First-principles data

Task: estimate the r2SCAN+rVV10 result for TiHgCs2F6 (space group Fm-3m, #225).
Answer: calculated band-gap energy 2.45 eV

Task: estimate the rev-vdW-DF2 result for LiBiOBr<sub>2</sub> (space group P4/nmm, No. 129).
Answer: V/N 22.1 A^3/atom

Q: What does r2SCAN+rVV10 give for Th2BaP3 (space group P-3m1, #164)?
A: The E<sub>form</sub> is -1.63 eV/atom.

Q: What does r2SCAN give for ReGaAl<sub>2</sub> (space group P4<sub>2</sub>/mnm, No. 136)?
A: The V/N is 18.4 A^3/atom.

Task: estimate the PBEsol result for ThIrSi (space group P6<sub>3</sub>/mmc, No. 194).
Answer: V/N 20.2 A^3/atom

Task: estimate the r2SCAN with independent particles and HSE06's gap result for SnF2 (space group P42/mnm).
Answer: ε<sub>∞</sub> (IPA) 3.54, constringence 14.9, spread in the absorption edge across light polarizations 0.79 eV and absorption coefficient at 589 nm 0.00 per μm

Q: What does r2SCAN+rVV10 give for Li<sub>4</sub>SrAs<sub>2</sub> (space group R-3m, No. 166)?
A: The calculated band-gap energy is 1.25 eV.

Task: estimate the r2SCAN result for Li<sub>2</sub>LaCd (space group Fm-3m, No. 225).
Answer: magnetic moment 0.00 μ_B/atom

Q: What does r2SCAN give for alpha-OsP4 (space group P21/c)?
A: The V/N is 15.5 A^3/atom.

Q: What does r2SCAN+rVV10 give for LiPH2 (space group Fddd)?
A: The magnetic moment is 0.00 μ_B/atom.

Task: estimate the r2SCAN result for CaIn<sub>2</sub>Sn<sub>2</sub> (space group Cmmm, No. 65).
Answer: hyperbolic bandwidth 0.00 eV, C* value in CIELAB colour space 1, L* 93, redness (a*) -1, color coordinate b* 1 and lowest of the three principal plasma energies 5.05 eV

Task: estimate the r2SCAN, from the optical spectrum result for TlY<sub>2</sub>O<sub>2</sub> (space group I4/mmm, No. 139).
Answer: plasma frequency ω<sub>p</sub> of the free electrons 4.44 eV

Task: estimate the rev-vdW-DF2 result for TlCa2SbSe4 (space group Cmmm).
Answer: magnetic moment 0.00 μ_B/atom

Q: What does r2SCAN+rVV10 give for ScNb3C4 (space group P4/mmm)?
A: The E<sub>form</sub> is -0.73 eV/atom.

Q: What does r2SCAN give for ThHf<sub>2</sub>W<sub>2</sub>Al<sub>18</sub> (space group Fd-3m, No. 227)?
A: The calculated density is 6.18 g cm⁻³, the ΔE vs. competing phases is 53 meV per atom, the E<sub>coh</sub> per atom is 4.58 eV/atom and the D(E<sub>F</sub>) is 0.52 per eV per atom.

Q: What does HSE06 give for MgSeS (space group Pmn21)?
A: The calculated minimum direct band gap is 2.18 eV.